Simulation summary

r²SCAN predicts that a (21-30) slab of Ta5CN4 (space group P-6m2, No. 187) has a surface energy per unit area of 3.20 J/m^2.
r²SCAN predicts that the (201) surface of Tb2CdGe2 (space group P4/mbm) has a surface energy per unit area of 1.14 J/m^2.
r²SCAN gives the (111) surface of Ni2NbSn (space group Fm-3m) (no spin) a surface energy per unit area of 1.48 J/m^2.
r²SCAN predicts that a (30-31) slab of Ti7Hf (space group P-6m2, No. 187) has a surface energy per unit area of 2.14 J/m^2.
PBEsol gives a (211) slab of CoRe3 (space group Pm-3n, No. 223) (spin-restricted) a surface energy per unit area of 3.19 J/m^2.
r²SCAN predicts that the (011) surface of LiTa3N4 (space group Pmma) has a surface energy per unit area of 2.22 J/m^2.
r²SCAN predicts that a (201) slab of Be5CaP4 (space group P2/m, No. 10) has a surface energy per unit area of 0.49 J/m^2.
r²SCAN+rVV10 gives the (105) surface of InGaGe2Te (space group Imma) a surface energy per unit area of 0.74 J/m^2.
r²SCAN predicts that the (010) surface of Fe6Ga2B (space group Pnnm) has a surface energy per unit area of 1.64 J/m^2.
r²SCAN+rVV10 gives a (111) slab of Sn2Sr6NF (space group Fm-3m, No. 225) (remark: may be polar) a surface energy per unit area of 0.80 J/m^2.
r²SCAN gives a (10-14) slab of W2BeN4 (space group R3m, No. 160) (remark: may be polar) a surface energy per unit area of 2.60 J/m^2.
r²SCAN gives a (0001) slab of Ga3Pd4Ca (space group P6_3/mmc, No. 194) a surface energy per unit area of 1.01 J/m^2.
r²SCAN+rVV10 predicts that a (10-14) slab of SnTlPm3Ca3N2 (space group R-3m, No. 166) has a surface energy per unit area of 1.18 J/m^2.
r²SCAN+rVV10 predicts that a (01-15) slab of Sn2Pd3S2 (space group R-3m, No. 166) has a surface energy per unit area of 0.79 J/m^2.
r²SCAN predicts that the (211) surface of Mn8Ge (space group I4/mmm) has a surface energy per unit area of 1.72 J/m^2.
r²SCAN+rVV10 gives the (211) surface of cubic BAs (space group F-43m) (remark: may be polar) a surface energy per unit area of 2.12 J/m^2.